Simulation summary

HSE predicts that the neutral point defect v<sub>Pt</sub> (site 1 of 4) in intermetallic Pt<sub>4</sub>Cu<sub>2</sub>Al<sub>9</sub> in P3m1 (45-atom host supercell, chemical potentials taken from the elemental phases) (remark: doubtful: it includes the strain energy of another functional's geometry) has a formation energy of 3.62 eV.
PET-OMat-S (machine-learned potential) predicts that a neutral Cu vacancy (site 2 of 3) in PdCu5Zn6 in Cmmm (36-atom cell, from the pure elements) has a formation energy of 0.61 eV.
r²SCAN predicts that the neutral point defect v<sub>O</sub> in CsTiO<sub>6</sub>I in P312 (27-atom host supercell, chemical potentials taken from the elemental phases) has a formation energy of 1.57 eV.
rev-vdW-DF2 gives the neutral point defect v<sub>N</sub> (site 3 of 4) in Ga<sub>3</sub>AlN<sub>2</sub>P<sub>2</sub> in P1 (32-atom host supercell, chemical potentials taken from the elemental phases) (remark: doubtful: it includes the strain energy of another functional's geometry) a formation energy of 2.06 eV.
vdW-DF3-opt1 gives the neutral point defect v<sub>Sb</sub> in Sc<sub>6</sub>Sb<sub>2</sub>P in P-62m (27-atom host supercell, chemical potentials taken from the elemental phases) (remark: doubtful: it includes the strain energy of another functional's geometry) a formation energy of 3.96 eV.
AM05 gives the neutral point defect Sb<sub>In</sub> in gold silver indium antimonide (Au<sub>2</sub>AgInSb) in P3m1 (30-atom host supercell, chemical potentials taken from the elemental phases) (remark: doubtful: it includes the strain energy of another functional's geometry) a formation energy of 0.35 eV.
HSE06+D3(BJ) gives the neutral point defect Pb<sub>Ga</sub> (site 1 of 2) in gallium lead bromide (Ga<sub>2</sub>PbBr<sub>6</sub>) in R3 (36-atom host supercell, chemical potentials taken from the elemental phases) (remark: doubtful: it includes the strain energy of another functional's geometry) a formation energy of 0.88 eV.
r²SCAN gives the neutral point defect Ge<sub>Si</sub> (next to 4 Ge) in ordered Ge<sub>0.6</sub>Si<sub>0.4</sub> in C2/c (supercell of 50 atoms, under germanium-rich conditions) a formation energy of 0.01 eV.
SCAN gives a neutral P vacancy in Ga4N3P in I-42m (32-atom cell, from the pure elements) (remark: doubtful: it includes the strain energy of another functional's geometry) a formation energy of 3.05 eV.
DFT-LDA predicts that the neutral point defect v<sub>N</sub> in Zr<sub>5</sub>C<sub>3</sub>N<sub>2</sub> in R-3m (40-atom host supercell, chemical potentials taken from the elemental phases) (remark: doubtful: it includes the strain energy of another functional's geometry) has a formation energy of 3.89 eV.
DFT-LDA gives the neutral point defect Tl<sub>i</sub> in sodium thallium manganese chloride (NaTl<sub>2</sub>MnCl<sub>6</sub>) in I4/m (30-atom host supercell, chemical potentials taken from the elemental phases) (remark: doubtful: it includes the strain energy of another functional's geometry) a formation energy of -0.51 eV.
optB88-vdW gives the neutral point defect v<sub>B</sub> (site 2 of 3) in Al<sub>2</sub>B<sub>5</sub>N<sub>7</sub> in Cm (42-atom host supercell, chemical potentials taken from the elemental phases) (remark: doubtful: it includes the strain energy of another functional's geometry) a formation energy of 8.00 eV.
r²SCAN predicts that the neutral point defect v<sub>Mo</sub> (next to 11 Al and 1 Ti) in intermetallic TiMo<sub>2</sub>Al<sub>8</sub> in Cm (33-atom host supercell, chemical potentials taken from the elemental phases) has a formation energy of 2.09 eV.
mBEEF predicts that the neutral point defect Va<sub>Ag</sub> in silver vanadium fluoride (AgVF<sub>6</sub>) in C2/m (32-atom host supercell, chemical potentials taken from the elemental phases) (remark: doubtful: it includes the strain energy of another functional's geometry) has a formation energy of 2.40 eV.
AM05 predicts that the neutral point defect v<sub>Hf</sub> in hafnium nickel arsenide (HfNi<sub>2</sub>As<sub>2</sub>) in P-3m1 (30-atom host supercell, chemical potentials taken from the elemental phases) (remark: doubtful: it includes the strain energy of another functional's geometry) has a formation energy of 3.19 eV.
r²SCAN predicts that a neutral Ge-on-Pd antisite in SrPdRhGe2 in I-4m2 (25-atom cell, from the pure elements) has a formation energy of 1.53 eV.
GGA-PBEsol gives the neutral point defect In<sub>Hf</sub> (site 2 of 5) in intermetallic MgHf<sub>12</sub>In<sub>3</sub> in P4/mmm (32-atom host supercell, chemical potentials taken from the elemental phases) a formation energy of 0.04 eV.
GGA-PBEsol predicts that the neutral point defect Ag<sub>i</sub> in silver metaborate in C2/m (32-atom host supercell, chemical potentials taken from the elemental phases) has a formation energy of 2.34 eV.
r²SCAN+rVV10 gives the neutral point defect Te<sub>Pd</sub> in titanium palladium telluride (TiPdTe<sub>4</sub>) in P-3m1 (24-atom host supercell, chemical potentials taken from the elemental phases) a formation energy of 1.93 eV.
PET-OMat-S (machine-learned potential) gives the neutral point defect Va<sub>V</sub> in intermetallic V<sub>2</sub>MoCr in P4/mmm (32-atom host supercell, chemical potentials taken from the elemental phases) a formation energy of 3.57 eV.
r²SCAN+rVV10 predicts that the neutral point defect Au<sub>Al</sub> (site 1 of 4) in calcium gold aluminum silicide (CaAu<sub>4</sub>Al<sub>8</sub>Si) in P4mm (28-atom host supercell, chemical potentials taken from the elemental phases) has a formation energy of -0.05 eV.
MACE-MPA-0 (machine-learned potential) gives the neutral point defect v<sub>Ag</sub> (14-fold site) in intermetallic SrAg<sub>9</sub>Zn<sub>3</sub> in P-1 (26-atom host supercell, chemical potentials taken from the elemental phases) a formation energy of 0.66 eV.
r²SCAN+D3(BJ)-ATM predicts that a neutral P vacancy (site 1 of 2) in Al5P2Sb3 in R3m (70-atom cell, from the pure elements) (remark: doubtful) has a formation energy of 4.12 eV.
DFT-LDA gives a neutral Y vacancy (site 3 of 4) in Y6ScInN8 in P2/m (32-atom cell, from the pure elements) (remark: doubtful: it includes the strain energy of another functional's geometry) a formation energy of 9.56 eV.